First-principles data

Q: What does PBE give for AgAlCu₂ in R3̄m (under an applied pressure of 8 GPa)?
A: The change in cell volume is -5.522 %.

Q: What does r2SCAN give for CdHg₂MgTe₄ in Pmm2?
A: The length of lattice vector a is 4.641 Å, the b is 9.272 Å, the lattice constant c is 6.507 Å, the ρ_calc is 6.216 g/cc, the mean NN distance is 2.819 Å and the minimum distance from Hg to its nearest neighbors is 2.845 Å.

Q: What does PBE give for BaPbHf2O6 in P4/mmm (remark: doubtful)?
A: The average electron effective mass is 0.84 m0.

Experiment gives BN (F-43m) a band gap of 6.4 eV (zincblende, 300 K, indirect).
Q: What does GW (G0W0@PBE) give for c-BN?
A: The calculated band gap is 6.1 eV.